Calculated properties

We ran r2SCAN-D4//ωB97X-D3(BJ) on the gas-phase dissociative electron attachment e⁻ + CF3CH=CHF → CF3⁻ + CHF=CH (parent molecule: (E)-1,3,3,3-tetrafluoropropene) (remark: not checked against measurements) and found that its thermochemical threshold energy at 0 K is 2.92 eV.

When the gas-phase dissociative ionization e⁻ + W(CO)5(CNMe) → W(CO)4(CNMe)⁺ + CO + 2 e⁻ (CNMe: methyl isocyanide) is calculated with PBE0-D3(BJ)//ωB97X-D3(BJ) (remark: not checked against measurements), the thermochemical threshold energy at 0 K is 9.50 eV.

We ran ωB97M-V//ωB97X-D3(BJ) on Cl atom loss on electron ionization of gaseous Ta(CF₃)Cl₄ leaving a rearranged Ta(CF₃)Cl₃⁺ cation and 2 free electrons (remark: not checked against measurements) and found that its thermochemical threshold energy at 0 K is 10.42 eV.

When the gas-phase dissociative electron attachment e⁻ + GaMe2Et → GaMe2⁻ + C2H5 is calculated with ωB97M-V//ωB97X-D3(BJ) (remark: not checked against measurements), the thermochemical threshold energy at 0 K is 2.03 eV.

We ran r2SCAN-D4//ωB97X-D3(BJ) on the gas-phase ion-pair formation e⁻ + HfF3(NH3) → HfF3⁻ + NH3⁺ + e⁻ (remark: not checked against measurements) and found that its thermochemical threshold energy at 0 K is 9.82 eV.

We ran r2SCAN-D4//ωB97X-D3(BJ) on the gas-phase dissociative ionization e⁻ + PtMe3 → PtMe2⁺ + CH3 + 2 e⁻ (remark: not checked against measurements) and found that its thermochemical threshold energy at 0 K is 9.64 eV.

We ran ωB97M-V//ωB97X-D3(BJ) on the gas-phase dissociative ionization e⁻ + SeHCl → SeH⁺ + Cl + 2 e⁻ (remark: not checked against measurements) and found that its thermochemical threshold energy at 0 K is 12.27 eV.

We ran CCSD(T)//ωB97X-D3(BJ) on the gas-phase ion-pair formation e⁻ + NiPr2 → (CH3)2CHNC(CH3)2⁺ + H⁻ + e⁻ (parent molecule: diisopropylaminyl radical) (remark: not checked against measurements) and found that its thermochemical threshold energy at 0 K is 8.69 eV.

When the gas-phase dissociative electron attachment e⁻ + CoCp(CNMe) → CoCp + CNMe⁻ (as loosely held pieces) (CNMe: methyl isocyanide) is calculated with ωB97M-V//ωB97X-D3(BJ) (remark: not checked against measurements; far from the other functionals), the thermochemical threshold energy at 0 K is 2.07 eV.

When the reaction CH₃F(g) + e⁻ → CH₃(g) + F⁻(g) is calculated with ωB97M-V//ωB97X-D3(BJ) (remark: not checked against measurements), the thermochemical threshold energy at 0 K is 1.39 eV.

We ran CCSD(T)//ωB97X-D3(BJ) on the gas-phase dissociative electron attachment e⁻ + Se(OH)(OMe) → Se(OH)⁻ + OCH3 (remark: not checked against measurements) and found that its thermochemical threshold energy at 0 K is 0.73 eV.

When the reaction GeCl₃(NiPr₂)(g) + e⁻ → GeCl₃⁺(g) + NiPr₂(g) + 2e⁻ is calculated with ωB97M-V//ωB97X-D3(BJ) (remark: not checked against measurements), the thermochemical threshold energy at 0 K is 11.52 eV.

When the gas-phase dissociative electron attachment e⁻ + SiI(NMe2)3 → Si(NMe2)3⁻ + I is calculated with r2SCAN-D4//ωB97X-D3(BJ) (remark: not checked against measurements), the thermochemical threshold energy at 0 K is 2.57 eV.

We ran ωB97M-V//ωB97X-D3(BJ) on the reaction WOI(g) + e⁻ → WI(g) + O⁻(g) (remark: not checked against measurements) and found that its thermochemical threshold energy at 0 K is 5.91 eV.

We ran PBE0-D3(BJ)//ωB97X-D3(BJ) on the gas-phase ion-pair formation e⁻ + LuF → Lu⁺ + F⁻ + e⁻ (remark: not checked against measurements) and found that its thermochemical threshold energy at 0 K is 9.48 eV.

When F⁻ formation from gaseous CuF(NH₂) by electron-induced ion-pair dissociation, leaving Cu(NH₂)⁺ is calculated with CCSD(T)//ωB97X-D3(BJ) (remark: not checked against measurements), the thermochemical threshold energy at 0 K is 8.77 eV.

We ran r2SCAN-D4//ωB97X-D3(BJ) on the gas-phase dissociative electron attachment e⁻ + SnMe3(CH2SiMe3) → SnMe3⁻ + CH2SiMe3 (remark: not checked against measurements) and found that its thermochemical threshold energy at 0 K is 1.22 eV.

When the gas-phase dissociative ionization e⁻ + AlOF2 → AlF2⁺ + O + 2 e⁻ is calculated with r2SCAN-D4//ωB97X-D3(BJ) (remark: not checked against measurements), the thermochemical threshold energy at 0 K is 13.36 eV.

When H⁻ formation from gaseous AlH₃(AsH₃) by electron-induced ion-pair dissociation, leaving AlH₂(AsH₃)⁺ is calculated with PBE0-D3(BJ)//ωB97X-D3(BJ) (remark: not checked against measurements), the thermochemical threshold energy at 0 K is 8.84 eV.

When the SiF₂Br⁺ + Br + 2e⁻ channel in electron ionization of gaseous SiF₂Br₂ is calculated with B2GP-PLYP-D3(BJ)//ωB97X-D3(BJ) (remark: not checked against measurements), the thermochemical threshold energy at 0 K is 12.39 eV.

When the gas-phase dissociative electron attachment e⁻ + LaCl3(NCMe) → LaCl3⁻ + MeCN (NCMe: acetonitrile) is calculated with ωB97M-V//ωB97X-D3(BJ) (remark: not checked against measurements), the thermochemical threshold energy at 0 K is -0.21 eV.

We ran PBE0-D3(BJ)//ωB97X-D3(BJ) on the gas-phase dissociative electron attachment e⁻ + RuMeF2 → RuMeF⁻ + F (remark: not checked against measurements; a structure keeps a stray imaginary mode) and found that its thermochemical threshold energy at 0 K is 3.00 eV.

When H atom elimination from (CH₂SiH₃)₂ upon gas-phase electron capture to leave the SiH₃CH₂CH₂SiH₂⁻ anion (parent molecule: 1,4-disilabutane) is calculated with ωB97M-V//ωB97X-D3(BJ) (remark: not checked against measurements), the thermochemical threshold energy at 0 K is 2.48 eV.

We ran ωB97M-V//ωB97X-D3(BJ) on the gas-phase dissociative ionization e⁻ + GaBr3(CO) → GaBr3⁺ + CO + 2 e⁻ (remark: not checked against measurements) and found that its thermochemical threshold energy at 0 K is 10.62 eV.

We ran B2GP-PLYP-D3(BJ)//ωB97X-D3(BJ) on the gas-phase dissociative electron attachment e⁻ + GeMe3(OSiMe3) → GeMe2(OSiMe3) + CH3⁻ (remark: not checked against measurements) and found that its thermochemical threshold energy at 0 K is 3.45 eV.

When the gas-phase dissociative ionization e⁻ + PH2Me → PHMe + H⁺ + 2 e⁻ is calculated with PBE0-D3(BJ)//ωB97X-D3(BJ) (remark: not checked against measurements), the thermochemical threshold energy at 0 K is 16.92 eV.

When the CFBr₂⁺ + F + 2e⁻ channel in electron ionization of gaseous CF₂Br₂ is calculated with ωB97M-V//ωB97X-D3(BJ), the thermochemical threshold energy at 0 K is 12.83 eV.

When the gas-phase dissociative ionization e⁻ + MoO2Cl2(py) → MoOCl2(py) + O⁺ + 2 e⁻ (py: pyridine) is calculated with PBE0-D3(BJ)//ωB97X-D3(BJ) (remark: not checked against measurements; a ground state's spin is unsure), the thermochemical threshold energy at 0 K is 19.13 eV.

When the gas-phase dissociative electron attachment e⁻ + TiCp(OH)3 → Ti(OH)3⁻ + Cp is calculated with PBE0-D3(BJ)//ωB97X-D3(BJ) (remark: not checked against measurements), the thermochemical threshold energy at 0 K is 2.80 eV.

We ran B2GP-PLYP-D3(BJ)//ωB97X-D3(BJ) on the formation of the CO⁺/Ru(CO)₃(PH₃)⁻ ion pair in electron collisions with free Ru(CO)₄(PH₃) molecules (remark: not checked against measurements) and found that its thermochemical threshold energy at 0 K is 13.95 eV.

We ran PBE0-D3(BJ)//ωB97X-D3(BJ) on dissociative electron ionisation of an isolated GeHF₃ molecule giving neutral GeF₃, H⁺ and 2 outgoing electrons (remark: not checked against measurements) and found that its thermochemical threshold energy at 0 K is 17.11 eV.

We ran ωB97M-V//ωB97X-D3(BJ) on the gas-phase dissociative electron attachment e⁻ + HfMeF2 → HfMeF⁻ + F (remark: not checked against measurements) and found that its thermochemical threshold energy at 0 K is 6.23 eV.